{"formula": "lithium silver fluoride LiAg2F4", "sg": "C2/c", "xc": "r2SCAN", "remark": "the magnetic order is undecided", "largest atomic moment [μB]": 0.34, "magnetisation [T]": 0.00, "size of the spin polarisation at Fermi level [%]": 0.0, "lead of parallel spins over the best other order [meV per magnetic atom]": -1}
{"formula": "Co3Os2Si", "sg": "P63/mmc", "xc": "r2SCAN", "largest atomic moment [μB]": 1.51, "magnetisation [T]": 0.00, "size of the spin polarisation at Fermi level [%]": 0.0, "lead of parallel spins over the best other order [meV per magnetic atom]": -44}